DFT results

Task: estimate the LDA result for BaTiO3 perovskite (2 Gd_Ba + 1 Ba vacancy per 8 f.u.) (lowest-energy arrangement found, stress-free, space group P4mm, pseudocubic axes with a ≤ b ≤ c, single domain at 0 K, clamped strain) (remark: the same calculation in r2SCAN+rVV10 missed its lab check; functionals give different forms of the perovskite cell; the cell is polar, so this may be a frozen ferroelectric's response).
Answer: b-axis relative permittivity between −1 and +1 MV/cm 62.9, b-axis polarisation at 1 MV/cm relative to zero field 5.48 μC/cm² and stored energy density U under an electric field of 1 MV/cm along b 2.72 J/cm³

Task: estimate the PBEsol result for rocksalt SrO with 2 Sr replaced by Be in a supercell of 16 formula units (single-domain crystal at 0 K modeled by one zero-stress SQS, strain held fixed, space group P-1, pseudocubic lattice constants a ≤ b ≤ c) (remark: not checked against measurements).
Answer: effective k value along c over ±1 MV/cm 16.5, induced polarization ΔPc (E ∥ c, 1 MV/cm) 1.37 μC/cm² and volumetric capacitive energy density at 1 MV cm⁻¹ along c 0.69 J/cm³

Task: estimate the PBEsol result for rutile TiO2 with 1 W for Ti and 2 N for O in 16 formula units (lowest arrangement found, stress-free, space group Fmm2, the ideal rutile cell's axes a ≤ b, single domain at 0 K and fixed strain) (remark: the same calculation in r2SCAN+rVV10 missed its lab check; the cell is polar, so this may be a frozen ferroelectric's response; undoped rutile TiO2 comes out much too soft).
Answer: b-axis relative permittivity between −1 and +1 MV/cm 232, b-axis polarisation at 1 MV/cm relative to zero field 20.48 μC/cm² and stored energy density U under an electric field of 1 MV/cm along b 8.97 J/cm³

Q: What does LDA give for a perovskite SrHfO3 supercell of 8 formula units with 1 Hf replaced by Mg and another 1 by W (lowest-energy arrangement found, stress-free, space group P-1, pseudocubic axes with a ≤ b ≤ c, single domain at 0 K, clamped strain) (remark: not checked against measurements)?
A: The a-axis large-signal dielectric constant κ for a ±1 MV/cm field swing is 36.0, the field-induced polarization along a at 1 MV/cm is 3.10 μC/cm² and the stored energy density ∫E dP from 0 to 1 MV/cm along a is 1.54 J/cm³.

Task: estimate the LDA result for the anatase polymorph of TiO2 with 1 Dy and 1 Ta incorporated substitutionally at Ti sites for every 16 formula units (most stable configuration found, cell and ions fully relaxed, P1 symmetry, ideal anatase axes (a ≤ b), single-domain response at fixed strain, T = 0 K) (remark: the same calculation in r2SCAN+rVV10 missed its lab check; the cell is polar, so this may be a frozen ferroelectric's response).
Answer: a-axis large-signal dielectric constant κ for a ±1 MV/cm field swing 68.7, polarization change ΔP along a under 1 MV/cm applied in the dielectrically stiffer sense 5.83 μC/cm², energy stored per unit volume at 1 MV/cm along a, in the less easily polarised sense 2.59 J/cm³, induced polarization along the a axis at 1 MV/cm for the softer field polarity 6.17 μC/cm² and stored energy density at 1 MV/cm along a (softer field polarity) 2.65 J/cm³

Q: What does LDA give for perovskite SrZrO3:Sc,F (1 Sc_Zr + 1 F_O per 8 f.u.) (lowest-energy configuration found, zero stress, space group P1, pseudocubic axes a ≤ b ≤ c, single-domain response at 0 K and constant strain) (remark: not checked against measurements)?
A: The a-axis large-signal dielectric constant κ for a ±1 MV/cm field swing is 31.8, the polarization change ΔP along a under 1 MV/cm applied in the dielectrically stiffer sense is 2.72 μC/cm², the energy stored per unit volume at 1 MV/cm along a, in the less easily polarised sense is 1.37 J/cm³, the induced polarization along the a axis at 1 MV/cm for the softer field polarity is 2.73 μC/cm² and the stored energy density at 1 MV/cm along a (softer field polarity) is 1.38 J/cm³.

Q: What does PBEsol give for the perovskite compound PbSnO3 (single-domain R3c phase at 0 K, strain fixed at the stress-free geometry, pseudocubic a ≤ b ≤ c) (remark: not checked against measurements; the cell is polar, so this may be a frozen ferroelectric's response)?
A: The b-axis relative permittivity between −1 and +1 MV/cm is 52.3, the field-induced polarization at 1 MV/cm along the b axis, for the stiffer field polarity is 4.10 μC/cm², the dielectric energy density at 1 MV/cm applied in the less easily polarised sense of the b axis is 1.99 J/cm³, the induced polarization along b at 1 MV/cm for the field polarity with the larger response is 4.98 μC/cm² and the energy-storage density W at E = 1 MV/cm (E ∥ b, softer polarity) is 2.58 J/cm³.

Task: estimate the LDA result for rock-salt BaO with 4 Ca for Ba in 16 formula units (one quasi-random cell, stress-free, space group P1, pseudocubic axes a ≤ b ≤ c, single domain at 0 K and fixed strain) (remark: not checked against measurements; the cell is polar, so this may be a frozen ferroelectric's response).
Answer: a-axis large-signal dielectric constant κ for a ±1 MV/cm field swing 47.3, polarization change ΔP along a under 1 MV/cm applied in the dielectrically stiffer sense 3.81 μC/cm², energy stored per unit volume at 1 MV/cm along a, in the less easily polarised sense 1.82 J/cm³, induced polarization along the a axis at 1 MV/cm for the softer field polarity 4.39 μC/cm² and stored energy density at 1 MV/cm along a (softer field polarity) 2.20 J/cm³

Task: estimate the PBEsol result for Ruddlesden-Popper Ba4Ti3O10 ((001) film at 0% biaxial strain, space group Fmm2, the ideal Ruddlesden-Popper cell's axes a ≤ b, single domain at 0 K and fixed strain) (remark: the same calculation in r2SCAN+rVV10 missed its lab check; the cell is polar, so this may be a frozen ferroelectric's response).
Answer: out-of-plane dielectric constant between fields of ±1 MV/cm 39.0, field-induced polarization perpendicular to the film at 1 MV/cm 3.37 μC/cm² and out-of-plane energy storage density at 1 MV/cm 1.68 J/cm³

Q: What does PBEsol give for rock-salt CaO with 1 Sr for Ca in 16 formula units (stress-free, space group Im-3m, pseudocubic axes a ≤ b ≤ c, single domain at 0 K and fixed strain) (remark: not checked against measurements)?
A: The effective k value along c over ±1 MV/cm is 16.5, the induced polarization ΔPc (E ∥ c, 1 MV/cm) is 1.37 μC/cm² and the volumetric capacitive energy density at 1 MV cm⁻¹ along c is 0.69 J/cm³.

Task: estimate the LDA result for SrZrO3 perovskite (2 Er_Zr + 1 O vacancy per 8 f.u.) (0 K clamped monodomain response, lowest-energy atomic arrangement found, zero-stress geometry in Pm, axes apc ≤ bpc ≤ cpc) (remark: not checked against measurements; the cell is polar, so this may be a frozen ferroelectric's response).
Answer: a-axis large-signal dielectric constant κ for a ±1 MV/cm field swing 35.5, field-induced polarization along a at 1 MV/cm 3.06 μC/cm² and stored energy density ∫E dP from 0 to 1 MV/cm along a 1.52 J/cm³

Q: What does r²SCAN+rVV10 with PBEsol's Born charges and ε∞ give for B-doped anatase TiO2 (3 B substituting for Ti and 1 interstitial B per 12 formula units) (most stable configuration found, cell and ions fully relaxed, P1 symmetry, ideal anatase axes (a ≤ b), single-domain response at fixed strain, T = 0 K) (remark: this method missed its lab check)?
A: The b-axis relative permittivity between −1 and +1 MV/cm is 26.1, the field-induced polarization at 1 MV/cm along the b axis, for the stiffer field polarity is 2.19 μC/cm², the dielectric energy density at 1 MV/cm applied in the less easily polarised sense of the b axis is 1.09 J/cm³, the induced polarization along b at 1 MV/cm for the field polarity with the larger response is 2.25 μC/cm² and the energy-storage density W at E = 1 MV/cm (E ∥ b, softer polarity) is 1.13 J/cm³.

Task: estimate the r²SCAN+rVV10 with PBEsol's Born charges and ε∞ result for Ruddlesden-Popper Sr5Ti4O13 with 2 La_Sr + 2 Na_Sr in a supercell of 2 formula units (lowest-energy arrangement found, stress-free relaxation, SG P1, a ≤ b per the ideal Ruddlesden-Popper cell, single domain at 0 K with strain fixed) (remark: this method missed its lab check; its symmetry isn't settled).
Answer: b-axis relative permittivity between −1 and +1 MV/cm 109, field-induced polarization at 1 MV/cm along the b axis, for the stiffer field polarity 9.37 μC/cm² and dielectric energy density at 1 MV/cm applied in the less easily polarised sense of the b axis 4.26 J/cm³

Q: What does r²SCAN+rVV10 with PBEsol's Born charges and ε∞ give for the perovskite compound KTaO3 ((111)-oriented film under -2% biaxial strain, space group R-3m, pseudocubic axes with a ≤ b ≤ c, single domain, 0 K, constant strain) (remark: this method missed its lab check; the soft mode is very sensitive to the pseudopotentials)?
A: The out-of-plane dielectric constant between fields of ±1 MV/cm is 124, the field-induced polarization perpendicular to the film at 1 MV/cm is 10.86 μC/cm² and the out-of-plane energy storage density at 1 MV/cm is 5.10 J/cm³.

Task: estimate the r²SCAN+rVV10 with PBEsol's Born charges and ε∞ result for rutile TiO2 codoped with 1 B_Ti and 1 Ta_Ti per 16 f.u. (minimum-energy configuration among those tried, relaxed to σ = 0, SG P1, ideal rutile axes a ≤ b, one domain, 0 K, constant strain) (remark: this method missed its lab check; the rutile cell can't hold a distortion that may lower it; the cell is polar, so this may be a frozen ferroelectric's response; undoped rutile TiO2 comes out much too soft).
Answer: effective k value along c over ±1 MV/cm 155, ΔPc at 1 MV/cm (E ∥ c, stiffer sense) 13.39 μC/cm², energy storage density at 1 MV/cm in the stiffer direction along the c axis 6.32 J/cm³, field-induced polarization at 1 MV/cm along c (softer field polarity) 13.88 μC/cm² and U_stored (E = 1 MV/cm, E ∥ c, softer polarity) 6.64 J/cm³

Q: What does LDA give for perovskite CaTiO3:Nd,Al (2 Nd_Ca + 2 Al_Ti per 8 f.u.) (one quasi-random supercell, σ = 0, SG Pm, pseudocubic setting a ≤ b ≤ c, one domain, 0 K, clamped (constant strain)) (remark: the same calculation in r2SCAN+rVV10 missed its lab check; the perovskite cell's tilts and polarity may come from its cation order; the cell is polar, so this may be a frozen ferroelectric's response; r2SCAN+rVV10 overestimates undoped CaTiO3's permittivity)?
A: The a-axis large-signal dielectric constant κ for a ±1 MV/cm field swing is 83.7, the field-induced polarization along a at 1 MV/cm is 7.32 μC/cm² and the stored energy density ∫E dP from 0 to 1 MV/cm along a is 3.32 J/cm³.